Calculated properties

FrRb2I2Br (Cm) by DFT (PBEsol) -> electron effective mass m* 0.33 m_e
Bi1 In2 Ni4 Sb1 Ti4 (I$\bar{4}$, no. 82) by r2SCAN meta-GGA (remark: doubtful) -> electron effective mass m* 0.79 m_e
In3Al3P2As4 (P3m1) by DFT (PBEsol) -> electron effective mass m* 0.06 m_e
Ca1 Mg2 O6 W1 (R3, no. 146) by r2SCAN+D3(BJ) (remark: doubtful) -> electron effective mass m* 2.71 m_e
Al1 O4 V1 (P2/c, no. 13) by DFT (PBEsol) -> electron effective mass m* 1.88 m_e
Ag1 As1 Ba1 Se3 (P2$_{1}$/m, no. 11) by DFT (PBEsol) (remark: doubtful: the gap is so narrow that the bands may be inverted) -> electron effective mass m* 0.27 m_e
AgAlTe2 (P42/m) by WC -> electron effective mass m* 1.10 m_e
Al2 B1 Ga1 N4 (I$\bar{4}$, no. 82) by DFT-LDA -> electron effective mass m* 0.45 m_e
Al2 As2 Ga1 In3 P4 (Cm, no. 8) by r2SCAN meta-GGA -> electron effective mass m* 0.11 m_e
Br4 In2 Na1 Rb1 (P2/m, no. 10) by r2SCAN+SOC (remark: doubtful) -> electron effective mass m* 0.43 m_e
Ag2 Sr1 Te2 (P$\bar{3}$m1, no. 164) by MS1 -> electron effective mass m* 0.12 m_e
Cd1 K2 O4 Sn1 (I$\bar{4}$, no. 82) by r2SCAN+D3(BJ)-ATM -> electron effective mass m* 0.39 m_e
CaMg2NSb (P4/mmm) by mTASK -> electron effective mass m* 0.17 m_e
Cd1 Hg1 S5 Zn3 (R3m, no. 160) by r2SCAN meta-GGA -> electron effective mass m* 0.16 m_e
Ag1 Ge1 In1 S1 Te3 (P1, no. 1) by DFT (PBEsol) (remark: doubtful) -> electron effective mass m* 0.49 m_e
ScY2AlO6 (C2/m) by DFT (PBEsol) -> electron effective mass m* 0.92 m_e
Tl2SnPbBr6 (R3) by GLLB-SC -> electron effective mass m* 0.70 m_e
Al1 Cd3 In1 S6 (R3m, no. 160) by HSE06+D3(BJ) -> electron effective mass m* 0.17 m_e
Al1 In1 Se3 (Cc, no. 9) by DFT (PBEsol) -> electron effective mass m* 0.15 m_e
CuInI4 (I-4) by N12 (remark: doubtful: it relaxed to a cell whose proportions differ from the given one's by over 8%) -> electron effective mass m* 0.62 m_e
CsKPdI4 (Pmmm) by DFT (PBEsol) -> electron effective mass m* 0.67 m_e
Al1 H5 K2 (P4/mmm, no. 123) by PBEsol+D3(BJ) -> electron effective mass m* 0.47 m_e
Cl2 La2 O6 S1 Se1 (Pm, no. 6) by DFT-LDA (remark: doubtful) -> electron effective mass m* 2.08 m_e
Cs2TeO4 (I4/mmm) by r2SCAN meta-GGA -> electron effective mass m* 0.73 m_e
rocksalt CsF, +1.6% uniaxial strain along [001], other dimensions held by DFT (PBEsol) -> electron effective mass m* 0.41 m_e
I6 K2 La1 Tl1 (R3, no. 146) by DFT (PBEsol) (remark: doubtful) -> electron effective mass m* 2.06 m_e
In1 Se3 Y1 (P2$_{1}$/m, no. 11) by WC -> electron effective mass m* 0.22 m_e
Sr3Sc2Cu2O5Se2 (I4/mmm) by DFT (PBEsol) -> electron effective mass m* 0.29 m_e
Al5P4Sb (I-4) by r2SCAN meta-GGA (remark: doubtful) -> electron effective mass m* 0.32 m_e
Rb2CP2 (C2/m) by optB86b-vdW (remark: doubtful) -> electron effective mass m* 1.27 m_e
Br3 Cl1 Cs1 In1 Rb2 (Pm, no. 6) by DFT-LDA -> electron effective mass m* 0.57 m_e
Ba1 S3 Sr2 (Immm, no. 71) by HSEsol (remark: doubtful) -> electron effective mass m* 0.40 m_e